Calculated properties

When Cs [Im-3m] is calculated with revTPSS (remark: from a calculation that gave no moduli), the elastic constant C11 is 2.0 GPa, the elastic constant C12 is 1.7 GPa, the elastic constant C13 is 1.7 GPa and the elastic constant C33 is 2.0 GPa. As measured, it has a C11 of 2.47 GPa (bcc) and a C12 of 2.06 GPa (cubic, single crystal, 78 K).

We ran optB86b-vdW on LaAuSb₂ [P4/nmm, No. 129] and found that its elastic constant C11 is 114 GPa, its elastic constant C12 is 51.2 GPa, its elastic constant C13 is 55.8 GPa, its elastic constant C33 is 87.4 GPa and its elastic constant C66 is 44.2 GPa.